Calculated properties

We ran HSE06 on r2SCAN geometries on a Zn atom (bonded to 4 O; 3.92 Å from the defect) at an O vacancy holding two H (charge +2; as one H on metal and a hydroxyl; the missing O was bonded to 1 In, 1 Ga and 1 Zn; nearest metals Zn at 1.7 Å, Ga at 2.0 Å, In at 2.8 Å, Zn at 3.3 Å and Zn at 3.3 Å) in amorphous In-Ga-Zn oxide (In:Ga:Zn = 5:1:6) (remark: such values missed their lab check; a learned potential made the glass) and found that its ⁶⁷Zn C_Q is 33.2 MHz.

When a Zn atom (bonded to 4 O; 3.82 Å from the defect) at an O vacancy holding two H (charge 0; as two H on metals; the missing O was bonded to 1 In, 1 Ga and 2 Zn; nearest metals Ga at 1.9 Å, Zn at 2.2 Å, In at 2.4 Å, Zn at 2.5 Å and Ga at 3.5 Å) in a-InGaZnO<sub>4</sub> (cooling rate 3 K/ps) is calculated with HSE06 on r2SCAN geometries (remark: such values missed their lab check; a learned potential made the glass; the sign means little, as η is near 1), the ⁶⁷Zn C_Q is 32.3 MHz.

When a Zn atom (bonded to 5 O at 1.94 to 2.44 Å) in a-InGaZnO (In:Ga:Zn = 1:2:1) (defect-free, quenched sample 1) is calculated with HSE06 on r2SCAN geometries (remark: such values missed their lab check; a learned potential made the glass), the ⁶⁷Zn C_Q is 20.1 MHz.

When a Zn atom (bonded to 4 O; 2.30 Å from the defect) at interstitial H (charge +1; as a hydroxyl; nearest metals Zn at 2.3 Å, In at 2.5 Å, Zn at 2.6 Å, In at 2.7 Å and Zn at 3.2 Å) in amorphous In-Ga-Zn oxide (In:Ga:Zn = 1:1:2) is calculated with LAK on r2SCAN geometries (remark: such values missed their lab check; a learned potential made the glass), the ⁶⁷Zn C_Q is -9.3 MHz.